Computed values

We ran r²SCAN with HSE06 band edges on substitutional Pd on the Si site in Si₂CN₄ [Aea2] (remark: less sure for a partly filled d or f shell; an unsure finite-size correction; the carriers may be the host's own; a charge may not be stable; the host's gap may be too narrow) and found that its transition level above valence band (-2/-3) is 4.70 eV and its transition level below conduction band (-2/-3) is 1.08 eV. When an adatom of Ni on free-standing monolayer MoS2 (2H) under 2% biaxial compression is calculated with dielectric-dependent range-separated hybrid r²SCAN (remark: such values missed their lab check), the transition level above valence band (+1/0) is 0.67 eV, the transition level below conduction band (+1/0) is 2.34 eV and the transition level relative to the vacuum level (+1/0) is -5.91 eV. We ran DFT-HSE06 on the complex formed by substitutional N on the O site and substitutional N on the O site in monoclinic HfO₂ [P2₁/c] (on O bonded to 3 Hf at 2.08 Å on average and O bonded to 3 Hf at 2.08 Å on average, magnetization 1 μB per cell at charge +3 and 2 μB per cell at charge +2, not the lowest-energy form at charge +3) (remark: it has rearranged away from the named sites; the spin is unsure) and found that its transition level above valence band (+3/+2) is 1.91 eV and its transition level below conduction band (+3/+2) is 3.81 eV. When the complex formed by substitutional Sr on the Hf site and substitutional Y on the Hf site in HfZrO₄ [Pc] (ordered alloy, lowest-energy configuration for each charge state) is calculated with DFT-r2SCAN (remark: the pair may not be bound; its two charges lie on unlike sites or axes; not checked against measurements), the transition level above valence band (-1/-3) is 0.64 eV, the pressure coefficient of the transition level's height above the valence band (-1/-3) is 11 meV/GPa and the pressure coefficient of the transition level's depth below the conduction band (-1/-3) is 2 meV/GPa.